When ReAgKBr₃Cl₃ (space group No. 1) is calculated with r2SCAN (remark: doubtful), the conduction-band effective mass is 1.77 m0.
When a sheet of WAg₂Se₄ (space group No. 121) (2 ML) is calculated with HSE06, the conduction-band effective mass is 0.59 m0.
We ran r2SCAN on Zn₂CdMg₃Te₃S₃ (space group No. 6) and found that its conduction-band effective mass is 0.20 m0.
When Hg₇ZnMg₂S₆Se₄ (space group No. 5) is calculated with r2SCAN, the conduction-band effective mass is 0.07 m0.
We ran HSE06+D3(BJ) on a sheet of TeAsCl (space group No. 156) (2 ML) and found that its conduction-band effective mass is 0.20 m0.
We ran LDA on a sheet of SiBiTe₃ (space group No. 148) (3 ML) and found that its conduction-band effective mass is 0.10 m0.
We ran r2SCAN+D3(BJ) on Hf2SnS2Se4 (space group Cm) (remark: doubtful) and found that its conduction-band effective mass is 0.47 m0.
We ran r2SCAN+D3(BJ) on GaAl₅S₆ (space group No. 8) and found that its conduction-band effective mass is 0.87 m0.
We ran PBEsol on InBi₃Se₆ (space group No. 36) and found that its conduction-band effective mass is 0.17 m0.
We ran PBEsol on BaNa₄As₂ (space group No. 166) and found that its conduction-band effective mass is 0.08 m0.
We ran r2SCAN+D3(BJ) on In3Ga2As5 (space group C2) and found that its conduction-band effective mass is 0.03 m0. When Ga0.4In0.6As (alloy, F-43m) is measured, the electron mass is 0.038 m_e (300 K, n-type, n = 1e18 to 1e19 cm-3, infrared reflectivity).
When Ca₂SrBaSb₂O (space group No. 44) is calculated with r2SCAN, the conduction-band effective mass is 0.23 m0.
We ran r2SCAN+D3(BJ) on a sheet of Sb₂SSeI₂ (space group No. 6) (2 ML) and found that its conduction-band effective mass is 0.33 m0.
When Cd₈Se₃STe₄ (space group No. 6) is calculated with MS1, the conduction-band effective mass is 0.08 m0.
When Tl2PtCl4Br2 (space group I4/mmm) is calculated with r2SCAN+SOC, the conduction-band effective mass is 0.65 m0.
We ran PBEsol on CdKFBrCl (space group No. 6) and found that its conduction-band effective mass is 0.44 m0.
When a sheet of TeO₃ (space group No. 12) (3 ML) is calculated with rVV10, the conduction-band effective mass is 0.42 m0.
We ran rVV10 on a sheet of La2GeI2 (space group R-3m) (2 layers) and found that its conduction-band effective mass is 0.25 m0.
We ran PBEsol on CaSrO₂ (space group No. 141) and found that its conduction-band effective mass is 0.53 m0.
When InSbO₃ (space group No. 148) is calculated with rev-vdW-DF2, the conduction-band effective mass is 1.36 m0.
We ran PBEsol on MgScGaSe4 (space group P222) and found that its conduction-band effective mass is 0.36 m0.
When Ga₃PAsSb (space group No. 36) is calculated with WC (remark: doubtful: the gap is so narrow that the bands may be inverted), the conduction-band effective mass is 0.04 m0.
When Al₄In₄AsP₅Sb₂ (space group No. 1) is calculated with HSE06, the conduction-band effective mass is 0.15 m0.
When Ga₃AlBa₂O₈ (space group No. 143) is calculated with WC, the conduction-band effective mass is 0.38 m0.